Computed values

| Crystal | Space group | System | Functional | Remark | Hole mass (harmonic mean over directions) [m_e] |
|---|---|---|---|---|---|
| cassiterite (tin dioxide) | - | uniaxial [001] strain of +3%, laterally clamped | DFT-PBEsol | doubtful | 1.385 |
| GaAl2P3 | P3m1 | on the lattice of GaAl2As3 | DFT-PBE | - | 0.225 |